First-principles data

## a-In–Ga–Zn–O with cation ratio In:Ga:Zn = 3:1:2, Zn atom (bonded to 4 O at 1.93 to 2.06 Å), defect-free, quenched sample 3
r²SCAN results
remark: such values missed their lab check; a learned potential made the glass
quadrupole coupling C_Q of ⁶⁷Zn: 28.8 MHz
field-gradient asymmetry η: 0.42

## the reaction SiCl2SiCl3* → SiCl3* + SiCl2* on Ni/Si-terminated NiSi(111)
optB88-vdW//rev-vdW-DF2 results
remark: the same calculation in rev-vdW-DF2 missed its lab check; an earlier saddle may be higher
activation barrier from the adsorbed reactant: 0.58 eV

## bare TiN(100) vs. amorphous SiO2 (4.1 OH nm⁻²), initial uptake of tricarbonyl(trimethylenemethane)ruthenium after the inhibitor trichloro(propyl)silane (100 Pa; a layer with a one-molecule gap in each cell wherever it stays), precursor at 10 Pa
transition-state theory on optB88-vdW//r²SCAN+rVV10 (no better than guessing on published processes) results
remark: r2SCAN+rVV10 missed its lab check on sticking probabilities; first steps on ideal surfaces, not a film's selectivity; one patch of a glass that a learned potential made; the limits are for a further step that takes 1 s or no time; the reference surface relaxed to a lower form; the slab has a lower form; this approach missed its lab check on selectivity; uptake on TiN(100) is rough
lower limit of log10 of the uptake rate on TiN(100) over that on SiO2 (150 °C): -2.4
lower limit of log10 of the uptake rate on TiN(100) over that on SiO2 (250 °C): -4.4
lower limit of log10 of the uptake rate on TiN(100) over that on SiO2 (350 °C): -5.6
upper limit of log10 of the uptake rate on TiN(100) over that on SiO2 (150 °C): 4.6
upper limit of log10 of the uptake rate on TiN(100) over that on SiO2 (250 °C): 3.7
upper limit of log10 of the uptake rate on TiN(100) over that on SiO2 (350 °C): 5.0

## OH-terminated amorphous HfO2 (6.7 OH nm⁻²), reaction HexSH → C6H13S* + H* (by S-H scission; HexSH = hexanethiol), 1.19 nm² cell, gas at 10 Pa
transition-state theory on HSE06-D3(BJ)//r²SCAN+rVV10 results
remark: r2SCAN+rVV10 missed its lab check on sticking probabilities; one patch of a glass that a learned potential made; other bonds change too; with estimated vibrations
log10 of the rate constant of the reaction from the adsorbed state in s⁻¹ (250 °C): 9.2

## H2O(a) + O(a) → 2 OH(a) step at the ruthenium (0001) surface
r²SCAN+rVV10//rev-vdW-DF2 results
remark: not checked against measurements
reaction energy (each species adsorbed separately): 0.18 eV

## a-Si:H with C_H = 10 at.% (simulation cell: H12Si108), reaction Si-Si + H2 → Si-H + H-Si of one molecule with one Si-Si bond, at one 2.44 Å bond picked as typical, with the attacked Si bonded to 4 Si, and the leaving Si to 4 Si at angles of 99°, 107° and 132° to the bond
r²SCAN on r²SCAN+rVV10 geometries results
remark: barely checked against measurements; a learned potential made the glass; other bonds change too; some cells of the glass have a lower form; probably about 0.2 eV too low, to judge by coupled cluster on molecules; the highest of 4 saddles
transition-state energy (relative to the free gas and the empty glass): 2.46 eV

## niobium at the coincidence-lattice interface of molybdenum (110) with the (0001) face of β-phase Si3N4, one solute atom per 1.05 nm², matched at 15:2 surface cells, rotated by 19.5°, Si3N4 strained by 3.6% and 1.5%
GGA-PBEsol results
remark: the same calculation in r2SCAN missed its lab check; an idealized interface, with no sites tried inside the Si3N4; includes a transfer of charge that parted faces wouldn't have
Rice-Wang change in the work of separation per solute atom (negative if embrittling) (solute on the Si3N4 fracture surface): 0.67 eV

## gaseous SiF3(OAc), name: (acetato)trifluorosilane
binary-encounter-Bethe (BEB) theory on Hartree-Fock orbitals with an ωB97M-V threshold results
remark: not checked against measurements
total electron-impact ionization cross section at 12 eV: 0.0398 Å²
total electron-impact ionization cross section at 15 eV: 0.270 Å²
total electron-impact ionization cross section at 20 eV: 1.35 Å²
total electron-impact ionization cross section at 30 eV: 4.80 Å²
total electron-impact ionization cross section at 50 eV: 8.67 Å²
total electron-impact ionization cross section at 70 eV: 10.3 Å²

## W(110) (clean surface), C6H6 adsorbed, 1.13 nm² cell
RPBE//r²SCAN+rVV10 results
remark: not checked against measurements
molecular adsorption energy (negative if bound): -0.93 eV

## hydroxyl-covered (0001) face of alpha-Al2O3 bearing 15.3 bridged OH groups per square nanometre, Si atom (bonded to 2 H and 2 I, and to O of the surface) of intact adsorbed SiH2I2, coverage 0.73 per nm²
PBEsol ΔSCF on r²SCAN+rVV10 geometries results
remark: its lab check passed, but had no case like this
core-level Si 2p3/2 binding energy (from the vacuum level of the adsorbate-free surface, calibrated to one measured line): 105.78 eV

## Rh [Fm-3m], Os on Rh's site at the 1/2⟨110⟩ 60° dislocation, Burgers vector 1/2⟨110⟩, line along ⟨110⟩, glide plane (111), one defect per 8.0 Å of line
r²SCAN on PBEsol geometries results
remark: this method missed its lab check in other metals; only the best place tried, as it's hardly bound or is repelled
binding energy to the dislocation (positive if they attract): 0.01 eV

## am-Ga2O3, Ga atom (neighbours O at 1.83, 1.87 and 1.91 Å; H at 1.54 Å; nearest metal Ga at 3.10 Å; 1.54 Å from the defect) at interstitial H (charge -1; as H on metal; nearest metals Ga at 1.5 Å, Ga at 1.9 Å, Ga at 2.9 Å, Ga at 3.2 Å and Ga at 3.3 Å)
LAK ΔSCF on r²SCAN geometries results
remark: not checked against measurements; a learned potential made the glass; usually not the lowest form at this charge; without the cell's charged background, about 0.2 eV higher per unit of positive charge
core-level Ga 2p binding-energy shift (relative to its element's mean in the defect-free film): -0.18 eV

## Ir [Fm-3m], jump of one solute Mo atom into a neighboring Ir vacancy, 2.72 Å jump with fractional vector 0, 0.5, 0.5
GGA-PBEsol results
remark: not checked against measurements; not relaxed in its magnetic state
energy barrier: 2.94 eV

## otherwise hydrogen-covered silicon (110) face, band of the Si-H stretch of SiH3 bonded to Si (2 modes per cell) at the reacting site after the step Si2H6(g) → Si2H5* + H* (at two bonded surface atoms (bare Si and bare Si)), 1.3 nm² cell
rev-vdW-DF2 results
remark: not checked against measurements; the product may have lower forms
infrared intensity (per cell, field normal to the surface): 69 km/mol

## the gas-phase dissociation CoI2⁺ → CoI + I⁺
ωB97M-V//ωB97X-D3(BJ) results
remark: not checked against measurements; includes a large, rough spin-orbit shift; a ground state's spin is unsure
dissociation energy at 0 K: 3.38 eV

## F atom transfer from adsorbed SiClF3 to the Si-terminated Mo3Si(110) surface, leaving SiClF2*
rev-vdW-DF2 results
remark: this method missed its lab check
activation barrier from the adsorbed reactant: 0.61 eV
energy of the transition state relative to the gas-phase reactant: 0.34 eV

## wurtzite aluminium nitride, oxygen atom occupying a nitrogen lattice site, charge -1, O relaxed off the site, no free-carrier scattering, 1e20 defects/cm³
r²SCAN + T-matrix and Boltzmann transport results
remark: this method missed its lab check on dopants that give free carriers; the defect's scattering is probably a little low
mean phonon-defect scattering rate from the force-constant change alone (2 THz): 18 ns⁻¹
mean phonon-defect scattering rate from the force-constant change alone (3 THz): 120 ns⁻¹
mean phonon-defect scattering rate from the force-constant change alone (4 THz): 32 ns⁻¹
mean phonon-defect scattering rate from the force-constant change alone (6 THz): 120 ns⁻¹
mean phonon-defect scattering rate from the force-constant change alone (8 THz): 110 ns⁻¹
mean phonon-defect scattering rate from the force-constant change alone (12 THz): 120 ns⁻¹

## OH-terminated amorphous SiO2 (4.1 OH nm⁻²), reaction O-[C8H11O2Si]* + HfCl4 → O-HfCl3* + [C8H11O2Si]Cl at a full inhibitor layer of trimethoxy(phenyl)silane (bound by SiPh(OMe)3 + H* → SiC8H11O2* + CH4O; 2.1 per nm²), less one molecule per cell,, 1.45 nm² cell, gas at 10 Pa
transition-state theory on rev-vdW-DF2//r²SCAN+rVV10 results
remark: not checked against measurements; one patch of a glass that a learned potential made; the reference layer relaxed to a lower form; the slab has a lower form; with estimated vibrations
log10 of the rate constant of the reaction from the adsorbed state in s⁻¹ (250 °C): -8.5

## gas-phase silylation SiH2Cl2 + SiH2Cl2 → SiHCl2SiHCl2 + H2
ωB97X-D3(BJ) results
Si-Si distance (new bond in the first product): 2.32 Å
Si-Si Mayer bond order (new bond in the first product): 0.90
Hirshfeld charge on the Si at the reaction site in the first product: 0.26 e
H-H distance (new bond in the second product): 0.76 Å
H-H Mayer bond order (new bond in the second product): 1.00

## adsorbed SiCl4 on Si-terminated CoSi2(111)
rev-vdW-DF2 results
longest Cl-Si bond length within the adsorbate: 2.04 Å

## isolated neutral La–Bi atom pair, lowest electronic state found, spin-unrestricted
scalar-relativistic CCSD(T) results
remark: unlike r2SCAN's
net number of unpaired spins (0.7 Å apart): 4

## gaseous AlMe(iBu), name: isobutyl(methyl)aluminium
ωB97X-D3(BJ) results
zero-point energy: 4.261 eV

## polar orthorhombic (Pca21) Hf0.5Zr0.5O2, (111) film at +1% biaxial strain, one quasi-random Hf16Zr16O64 cell, uniform polarization reversal through the tetragonal structure
r²SCAN results
remark: the same calculation in r2SCAN+rVV10 missed its lab check; real films switch at far lower fields
intrinsic coercive field from the path's steepest slope (forward): 13.9 MV/cm
intrinsic coercive field from the path's steepest slope (backward): 13.7 MV/cm

## ZnInGaO4 [R3m], ordered model
r²SCAN results
lattice constant a: 3.317 Å
lattice constant c: 25.809 Å

## amorphous HfSiO4, reaction Hf-O + H2O → Hf-OH + H-O of one molecule with one Hf-O bond, at the bond with the lowest transition state found
PBE0-D3(BJ) on r²SCAN+rVV10 geometries results
remark: barely checked against measurements; a learned potential made the glass; probably about 0.2 eV too low, to judge by coupled cluster on molecules; the search is unsure in glasses with a metal; the molecule may have easier ways to react; the attacked bond doesn't fully break
activation barrier (from the molecule's lowest state beside the bond): 0.48 eV

## amorphous Si2N2O with 1.7 NH2, 3.4 OH and 3.4 NH per nm², reaction NH2* + H2O2 → OOH* + NH3 (surface group's replacement), 1.18 nm² cell
transition-state theory on RPBE//r²SCAN+rVV10 results
remark: not checked against measurements; its edge-sharing tetrahedra may be unusually reactive; one patch of a glass that a learned potential made
log10 of the rate of crossing the barrier in s⁻¹ (from the gas at 1 Torr, per free site, 100 °C): -15.1
log10 of the rate of crossing the barrier in s⁻¹ (from the gas at 1 Torr, per free site, 200 °C): -11.9
log10 of the rate of crossing the barrier in s⁻¹ (from the gas at 1 Torr, per free site, 300 °C): -9.9
log10 of the rate of crossing the barrier in s⁻¹ (from the gas at 1 Torr, per free site, 400 °C): -8.4
log10 of the rate constant of crossing the barrier in s⁻¹ (from the adsorbed state, 100 °C): -5.7
log10 of the rate constant of crossing the barrier in s⁻¹ (from the adsorbed state, 200 °C): -2.2

## polar orthorhombic (Pca21) Hf0.5Zr0.5O2 with Ce on 9.38% of the cation sites, stress-free, one quasi-random Zr15Hf14Ce3O64 cell, uniform polarization reversal with oxygen crossing the cation planes, through Pbcm
LDA results
remark: the same calculation in r2SCAN+rVV10 missed its lab check; real films switch at far lower fields
intrinsic coercive field from the path's steepest slope (forward): 15.6 MV/cm
intrinsic coercive field from the path's steepest slope (backward): 15.5 MV/cm

## zinc-blende boron monophosphide, oxygen atom occupying a phosphorus lattice site, charge -1, O relaxed off the site
HSE06 results
remark: from a small supercell, whose images affect the defect strongly
on-site force constant of O (softest direction): 4.2 eV/Å²
on-site force constant of O (intermediate direction): 9.5 eV/Å²
on-site force constant of O (stiffest direction): 33.6 eV/Å²

## the gas-phase reaction SiMe3(OEt) → SiMe3(OH) + C2H4
transition-state theory on ωB97M(2)//PBE0-D3(BJ) results
remark: not checked against measurements
log10 of the high-pressure rate constant in s⁻¹ (200 °C): -16.4
log10 of the high-pressure rate constant in s⁻¹ (300 °C): -11.1
log10 of the high-pressure rate constant in s⁻¹ (400 °C): -7.4

## first transition state in the aqueous cleavage of the Si-N bond of Si(NH2)3-NH2 (a cluster model of silicon nitride) by water (helped by ethylenediamine), 3 further explicit waters, etchant at 1 mol/L, associative path; at this point: Si-O forms and H transfer
B3LYP-D4/C-PCM results
Si-N distance (bond to the leaving group): 1.771 Å
magnitude of the imaginary frequency: 733 cm-1
Si-O distance (forming bond): 2.009 Å
angle between the forming bond and the bond to the leaving group: 86 degrees

## Cu(111) (clean surface), Hf(NO3)4 adsorbed on a full inhibitor layer of acetic acid (bound by AcOH → C2H3O2* + ½ H2; 6.7 per nm²), 1.48 nm² cell
transition-state theory on optB88-vdW//r²SCAN+rVV10 results
remark: not checked against measurements; the adsorbed precursor has a lower state, perhaps behind a barrier; with estimated vibrations
Arrhenius activation energy of molecular desorption (250 °C): 0.67 eV
log10 of the rate constant of molecular desorption in s⁻¹ (150 °C): 9.6
log10 of the rate constant of molecular desorption in s⁻¹ (250 °C): 11.2
log10 of the rate constant of molecular desorption in s⁻¹ (350 °C): 12.2

## the gas-phase dissociative ionization e⁻ + BMeF → BF⁺ + CH3 + 2 e⁻
ωB97M-V//ωB97X-D3(BJ) results
remark: not checked against measurements
thermochemical threshold energy at 0 K: 13.13 eV